crystal; system; functional; remark; In 1s BE shift (initial state only) vs. mean In BE of the defect-free film [eV]; In 1s binding energy shift in the initial-state approximation, relative to the same atom without the defect [eV]
InGaZnO4 (amorphous); "In atom (bonded to 5 O; 3.82 Å from the defect) at interstitial H (charge -1; as a hydroxyl; nearest metals Zn at 2.2 Å, Ga at 2.4 Å, Ga at 2.6 Å, In at 2.7 Å and Ga at 3.1 Å)"; DFT (r2SCAN); "not checked against measurements; a learned potential made the glass; the structure isn't a minimum in HSE06; metals trap two of the electrons, and in HSE06 such forms are almost never as stable as charge +1; includes a lasting rearrangement of the glass; without the cell's charged background, about 0.2 eV higher per unit of positive charge; with the core hole its sign may differ"; 0.03; -0.08